Calculated properties

According to PBEsol ΔSCF on r²SCAN geometries, an Au_Cd center in sphalerite-type cadmium(II) telluride (charge -1, atom: Te with 1 Au at 2.75 Å and 3 Cd at 2.81 Å, 2.7 Å from the defect) (remark: such values missed their lab check, which had only other elements) has a core-level Te 3d binding-energy shift (relative to the perfect crystal) of -0.36 eV.